DFT results

Formula	Symmetry	Case	Theory	Calculated smallest valence-to-conduction band gap at the same k-point [eV]
ordered W$_{0.5}$Mo$_{0.5}$S$_{1.5}$Se$_{0.5}$	Cm, monoclinic	-	PBE0@PBE	2.740
GaAs	-	(110) film, about 8 Å thick, with P for the outermost As	DFT-PBE	1.246